First-principles data

| compound | space group | system | theory | work function [eV] |
|---|---|---|---|---|
| Th3Tl5(1 1 1) surface | Cmcm, No. 63 | another cut | r2SCAN+rVV10 | 3.5 |
| TiRu7O16 | Immm | (010) surface | r2SCAN meta-GGA | 5.7 |
| half-Heusler NbIrSn(1 1 0) surface | - | - | r2SCAN meta-GGA | 4.5 |
| BaNi2P4 | Immm | (110) surface, no spin | r2SCAN meta-GGA | 2.8 |
| Sc5Pt2In4(4 0 1) surface | Pbam, No. 55 | - | r2SCAN meta-GGA | 3.8 |
| K3NaO(1 1 1) surface | Pm-3m, No. 221 | - | r2SCAN meta-GGA | 2.3 |
| AgBi2Te4(0 0 1) surface | C2/m, No. 12 | - | r2SCAN+rVV10 | 5.5 |
| TaNi2Ir(0 0 1) surface | Cmcm, No. 63 | no spin | r2SCAN meta-GGA | 5.2 |